{"compound": "HfRu₂Ge (110)", "space_group": "No. 225", "system": "8.8 Å film", "method": "BLYP", "remark": "doubtful: it includes the strain energy of another functional's geometry", "surface energy γ [J/m²]": 1.41}
{"compound": "ordered Cd₀.₂₅Hg₀.₂₅Zn₀.₅Te₀.₅Se₀.₅", "space_group": "No. 6", "method": "GAM", "vt (polycrystal) [km/s]": 1.656, "Debye temperature from elastic constants [K]": 174.0}
{"compound": "ordered ReS₀.₅Se₀.₅Te", "system": "Po replacing S (Po_S) in a sheet, 1 in 6", "method": "MVS", "remark": "doubtful", "E_vac − E_VBM [eV]": 5.57}
{"compound": "Pd₄Ag₃", "system": "thin (101)-oriented layer, about 8 Å thick ({771} on the underlying cubic axes), with Au for the outermost Ag", "method": "r²SCAN", "D(E) averaged from about 0.2 eV below to about 0.2 eV above EF [states/eV per atom]": 0.839}
{"compound": "Pt₅Cu", "space_group": "No. 123", "system": "neutral interstitial C (Cᵢ), 24-atom cell, Pt-rich", "method": "r²SCAN", "formation enthalpy [eV]": 1.88}
{"compound": "Pb₇S₅Se₂ (010)", "space_group": "No. 2", "system": "8.5 Å film", "method": "HISS", "calculated bandgap [eV]": 1.21}
{"compound": "TiTaZnC (112̄0)", "space_group": "No. 160", "system": "6.1 Å film", "method": "r²SCAN", "average distance from each atom to its closest neighbor [Å]": 2.150, "film thickness t from the outermost nuclear positions [Å]": 4.680, "minimum atomic pair distance r_min [Å]": 2.004}
{"compound": "Pt7Au2", "space_group": "P-31m", "method": "HSE06", "remark": "doubtful: it includes the strain energy of another functional's geometry", "formation enthalpy [eV atom⁻¹]": 0.04}
{"compound": "epsilon-indium(II) selenide", "space_group": "No. 187", "system": "Au replacing Se (Au_Se) (site 1 of 2), 1 in 16", "method": "rVV10", "remark": "doubtful: the moment doesn't fit the electron count, so bands are partly filled on this k-mesh", "net spin magnetic moment per cell [μB]": 0.778, "highest spin moment of any atom [μB]": 0.081}
{"compound": "Pt8Zn4Si3Ge", "space_group": "Cm", "method": "MACE-MPA-0 (machine-learned potential)", "bulk modulus B0 [GPa]": 108}
{"compound": "ZrIr₄Sn₆", "space_group": "No. 121", "method": "SOGGA", "remark": "doubtful: it includes the strain energy of another functional's geometry", "formation enthalpy [eV atom⁻¹]": -0.31}
{"compound": "CsRbBi₂O₅", "space_group": "No. 1", "method": "PBEsol", "remark": "doubtful", "directionally averaged hole effective mass (harmonic mean) [m_e]": 1.334}